| Crystal | Symmetry | System | Theory | Remark | max. atomic spin moment ms [μ_B] | measured |
|---|---|---|---|---|---|---|
| Fe | Fm-3m | +1.5% uniaxial strain along [111] | PBEsol+SOC | doubtful | 0.440 | unstrained Fe (γ (fcc)): ordered moment 0.7 μB (for Fe, precipitates in fcc copper, 1.5-4.6 K, neutron diffraction) |